formula & symmetry & system & functional & remark & result & lab value \\
\hline
Ti$_2$Cu$_3$ & #139 & - & HISS & - & DOS within ~0.2 eV of E$_F$ 0.374 states/eV per atom; spin polarisation of the electronic states near the Fermi level -10.44 % & - \\
ZrCo2Ga & Fm-3m & on the lattice of ZrPd2Ga & HSE & - & DOS within ~0.2 eV of E$_F$ 0.319 states/eV per atom; spin polarisation of the electronic states near the Fermi level -40.65 %; maximum atom-resolved spin moment 1.860 Bohr magnetons & - \\
CuSn$_2$Te$_3$ & #71 & - & DFT-LDA & - & DOS within ~0.2 eV of E$_F$ 0.404 states/eV per atom & - \\
Hf2CoRh & P4/mmm & - & r²SCAN & - & DOS within ~0.2 eV of E$_F$ 0.935 states/eV per atom; mean Fermi speed 4.083 10⁵ m/s & - \\
Y2Zn2In & P4/mbm & - & HSE & doubtful & DOS within ~0.2 eV of E$_F$ 0.519 states/eV per atom & - \\
GaSbSe2Te & P3m1 & - & r²SCAN+rVV10 & - & DOS within ~0.2 eV of E$_F$ 0.098 states/eV per atom & - \\
AgAl$_2$S$_4$ & #111 & (001)-plane biaxial strain: +0.5% & BLYP & - & DOS within ~0.2 eV of E$_F$ 0.724 states/eV per atom; strain energy E$_s$ 0.261 meV per atom; mean in-plane stress (negative in compression) 0.371 GPa & - \\
TaPd$_2$Cu & #123 & in the TaAu$_2$Cu lattice & GGA-PBEsol & - & DOS within ~0.2 eV of E$_F$ 0.601 states/eV per atom; mean Fermi speed 4.485 10⁵ m/s & - \\
ScPdNS & #123 & - & r²SCAN+SOC & - & DOS within ~0.2 eV of E$_F$ 0.250 states/eV per atom & - \\
HfTiMoS$_6$ & #146 & - & rVV10 & - & DOS within ~0.2 eV of E$_F$ 0.450 states/eV per atom; spin polarisation of the electronic states near the Fermi level 53.25 %; maximum atom-resolved spin moment 1.283 Bohr magnetons & - \\
MgZnSn & #194 & in the MgZnGe lattice & HSE & - & DOS within ~0.2 eV of E$_F$ 0.144 states/eV per atom & - \\
Sn3S4Te2 & P3m1 & - & HSE06+D3(BJ) & - & DOS within ~0.2 eV of E$_F$ 0.223 states/eV per atom & - \\
SnC & Fm-3m & - & GGA-PBEsol & - & DOS within ~0.2 eV of E$_F$ 0.424 states/eV per atom; mean Fermi speed 6.731 10⁵ m/s; ΔE relative to R3m 439.8 meV per atom & - \\
L12 Fe3Al & Pm-3m & - & r²SCAN & - & DOS within ~0.2 eV of E$_F$ 0.392 states/eV per atom; mean Fermi speed 3.627 10⁵ m/s; spin polarisation of the electronic states near the Fermi level -42.32 %; G$_H$ 43.52 GPa; polycrystalline Young's modulus (Hill) 120.4 GPa; elastic tensor component C$_{11}$ 173.2 GPa & Fe3Al (Fm-3m): Young's modulus = 141 GPa \\
Y$_3$RuZn$_3$Ge$_2$ & #189 & - & HSE & - & DOS within ~0.2 eV of E$_F$ 0.396 states/eV per atom & - \\
Mg$_4$LaAl$_3$ & #123 & - & r²SCAN & - & DOS within ~0.2 eV of E$_F$ 0.362 states/eV per atom; G$_H$ 31.97 GPa; polycrystalline Young's modulus (Hill) 78.94 GPa; elastic tensor component C$_{11}$ 86.79 GPa; elastic tensor component C$_{12}$ 30.37 GPa; elastic tensor component C$_{13}$ 30.80 GPa & - \\